Calculated properties

compound  space group  theory  avg. distance from Ge to its 12 NNs [Å]
SnTi₈GeN₄O₂  Imm2  r2SCAN meta-GGA  2.930